Compound  Space group  Functional  Result
rhombohedral RbScTl<sub>2</sub>Cl<sub>6</sub>  R3  DFT (PBEsol)  modulus of rigidity (Hill average) 4.27 GPa; polycrystalline Young's modulus (Hill) 11.81 GPa; C<sub>11</sub> 28.30 GPa; C<sub>12</sub> 21.35 GPa
rhombohedral Ir<sub>4</sub>SbAs<sub>3</sub>S<sub>4</sub>  R3  PET-OMat-S (machine-learned potential)  modulus of rigidity (Hill average) 95.53 GPa; polycrystalline Young's modulus (Hill) 236.1 GPa; Γ-point frequency of the computational cell's topmost phonon branch 378.0 1/cm; mixing energy relative to IrSbS and IrAsS in the P213 structure 21.60 meV atom⁻¹; ν<sub>H</sub> 0.236; v<sub>L</sub> (polycrystal) 5.268 km/s